Calculated properties

We ran r2SCAN on D019 InTi$_3$ (P6$_3$/mmc, no. 194) and found that its density of states N(E) averaged over approximately E$_F$ ± 0.4 eV is 1.129 states/eV per atom.
We ran LDA on orthorhombic Ti$_4$SiC$_2$S (Amm2, no. 38) and found that its density of states N(E) averaged over approximately E$_F$ ± 0.4 eV is 0.364 states/eV per atom.
We ran r2SCAN+SOC on a neutral vacancy on the Pt sublattice (V$_{\mathrm{Pt}}$) (next to 6 La and 1 Ru) in rhombohedral PdPt$_2$RuLa$_6$ (R3, no. 146) (30-atom cell) and found that its density of states N(E) averaged over approximately E$_F$ ± 0.4 eV is 0.847 states/eV per atom.
When neutral antisite In on the Pd sublattice (In$_{\mathrm{Pd}}$) in tetragonal InPd$_2$Hf (P4/mmm, no. 123) (32-atom cell) is calculated with HSE06, the density of states N(E) averaged over approximately E$_F$ ± 0.4 eV is 0.287 states/eV per atom.
We ran PBEsol on Se on the Te site (Se$_{\mathrm{Te}}$) in rhombohedral BiLa$_2$Te (R$\bar{3}$m, no. 166) (1 in 7) and found that its density of states N(E) averaged over approximately E$_F$ ± 0.4 eV is 0.484 states/eV per atom.
When Fe on the Ir site (Fe$_{\mathrm{Ir}}$) (4-fold site) in tetragonal AlIr$_5$Mg$_2$B$_2$ (P4/mbm, no. 127) (1 in 20) is calculated with HSE06, the density of states N(E) averaged over approximately E$_F$ ± 0.4 eV is 0.192 states/eV per atom, the electron spin polarization in an energy window around E$_F$ is 2.70 %, the total magnetic moment per cell is 1.99 μ_B and the maximum site-projected spin moment is 2.807 μ_B.
We ran HSEsol on orthorhombic Zr$_6$HfC$_2$N$_5$ (Imm2, no. 44) and found that its density of states N(E) averaged over approximately E$_F$ ± 0.4 eV is 0.229 states/eV per atom.
We ran HISS on orthorhombic Sn$_7$Ge$_2$Si$_5$ (Imm2, no. 44) and found that its density of states N(E) averaged over approximately E$_F$ ± 0.4 eV is 0.036 states/eV per atom.
When a neutral vacancy on the Te sublattice (V$_{\mathrm{Te}}$) (3-fold site) in monoclinic Nb$_2$Te$_3$ (P2$_1$/m, no. 11) (30-atom cell) is calculated with HSE06, the density of states N(E) averaged over approximately E$_F$ ± 0.4 eV is 0.376 states/eV per atom.
We ran r2SCAN on F on the N site (F$_{\mathrm{N}}$) (next to 6 Ta) in hexagonal VTa$_2$N$_3$ (P$\bar{6}$m2, no. 187) (1 in 12) and found that its density of states N(E) averaged over approximately E$_F$ ± 0.4 eV is 0.326 states/eV per atom.
When Co on the Ni site (Co$_{\mathrm{Ni}}$) in cubic NiMo$_3$ (Pm$\bar{3}$n, no. 223) (1 in 8) is calculated with r2SCAN, the density of states N(E) averaged over approximately E$_F$ ± 0.4 eV is 1.091 states/eV per atom.
We ran HISS on neutral C in an interstitial position (C$_{\mathrm{i}}$) in tetragonal Ga$_2$CuV (P4/mmm, no. 123) (32-atom cell) and found that its density of states N(E) averaged over approximately E$_F$ ± 0.4 eV is 0.189 states/eV per atom.
We ran HSE06 on a neutral C interstitial in Y2ScZn (P4mm) (32-atom cell) and found that its density of states N(E) averaged over approximately E$_F$ ± 0.4 eV is 0.844 states/eV per atom.
When Ta on the Nb site (Ta$_{\mathrm{Nb}}$) in rhombohedral VNb$_2$Hf$_2$C$_5$ (R$\bar{3}$m, no. 166) (1 in 8) is calculated with HSE06 (remark: doubtful: the cells may differ in a second way, such as a distortion that only some of them made, so their differences needn't come from the stated change), the density of states N(E) averaged over approximately E$_F$ ± 0.4 eV is 0.196 states/eV per atom.
When Co substituting for Ni (5-fold site) in Sr2CuNi3Sb4 (C222) (1 in 9) is calculated with HSE06, the density of states N(E) averaged over approximately E$_F$ ± 0.4 eV is 0.395 states/eV per atom.
When hexagonal InNiNb$_4$C$_2$ (P$\bar{6}$m2, no. 187) is calculated with PBEsol, the density of states N(E) averaged over approximately E$_F$ ± 0.4 eV is 0.500 states/eV per atom.